Calculated properties

Pd2CuIn (I4/mmm, no. 139) was studied in r2SCAN meta-GGA, where its average QTAIM charge of Pd equals -0.44 e, its average QTAIM charge of Cu equals 0.15 e and its average QTAIM charge of In equals 0.73 e.
Co2Sn3 (C2/c) was studied in r2SCAN meta-GGA, where its average QTAIM charge of Co equals -0.43 e and its average QTAIM charge of Sn equals 0.28 e.
Within r2SCAN meta-GGA, Ni4Rh4Zn (I4/mmm, no. 139) is found to have an average QTAIM charge of Ni of 0.12 e, an average QTAIM charge of Rh of -0.22 e and an average QTAIM charge of Zn of 0.43 e.
Within r2SCAN meta-GGA, TiAs2 (Pnnm, no. 58) is found to have an average QTAIM charge of Ti of 1.43 e and an average QTAIM charge of As of -0.71 e.
Within r2SCAN meta-GGA, Sr6Ga2RuO12 (C2/m, no. 12) is found to have an average QTAIM charge of Sr of 1.60 e, an average QTAIM charge of Ga of 1.99 e, an average QTAIM charge of Ru of 2.18 e and an average QTAIM charge of O of -1.31 e.
Within r2SCAN+rVV10, C19H15N3OS (P21, no. 4) is found to have an average QTAIM charge of C of 0.21 e, an average QTAIM charge of H of 0.07 e, an average QTAIM charge of O of -1.19 e, an average QTAIM charge of N of -1.35 e and an average QTAIM charge of S of 0.19 e.
Within r2SCAN+rVV10, KYHgSe3 (Cmcm) is found to have an average QTAIM charge of K of 0.83 e, an average QTAIM charge of Y of 1.98 e, an average QTAIM charge of Hg of 0.20 e and an average QTAIM charge of Se of -1.00 e.
Within r2SCAN meta-GGA, NdOCl (P4/nmm) is found to have an average QTAIM charge of Nd of 2.18 e, an average QTAIM charge of O of -1.38 e and an average QTAIM charge of Cl of -0.80 e.
Ba3La3YSe8 (R-3m, no. 166) was studied in r2SCAN+rVV10, where its average QTAIM charge of Ba equals 1.35 e, its average QTAIM charge of La equals 1.74 e, its average QTAIM charge of Y equals 1.94 e and its average QTAIM charge of Se equals -1.40 e.
Ti2Fe2Pt2GaAl (P-4m2) was studied in r2SCAN meta-GGA, where its average QTAIM charge of Ti equals 1.46 e, its average QTAIM charge of Fe equals -0.33 e, its average QTAIM charge of Pt equals -2.18 e, its average QTAIM charge of Ga equals 0.26 e and its average QTAIM charge of Al equals 1.84 e.
Fe3Pd12Ga (P4/mmm) was studied in r2SCAN meta-GGA, where its average QTAIM charge of Fe equals 0.85 e, its average QTAIM charge of Pd equals -0.27 e and its average QTAIM charge of Ga equals 0.67 e.
LiPbGaF6 (P312, no. 149) was studied in r2SCAN meta-GGA, where its average QTAIM charge of Li equals 0.92 e, its average QTAIM charge of Pb equals 1.67 e, its average QTAIM charge of Ga equals 2.19 e and its average QTAIM charge of F equals -0.80 e.
Hf2IrPt5 (Pbam) was studied in r2SCAN meta-GGA, where its average QTAIM charge of Hf equals 1.98 e, its average QTAIM charge of Ir equals -0.62 e and its average QTAIM charge of Pt equals -0.67 e.
Sr2Pt5Au5 (Pmmm, no. 47) was studied in r2SCAN meta-GGA, where its average QTAIM charge of Sr equals 1.52 e, its average QTAIM charge of Pt equals -0.35 e and its average QTAIM charge of Au equals -0.26 e.
Sc5Ag (Cm, no. 8) was studied in r2SCAN meta-GGA, where its average QTAIM charge of Ag equals -2.10 e.
La4Ni2Ag3 (P2/m, no. 10) was studied in r2SCAN meta-GGA, where its average QTAIM charge of La equals 1.26 e, its average QTAIM charge of Ni equals -0.98 e and its average QTAIM charge of Ag equals -1.02 e.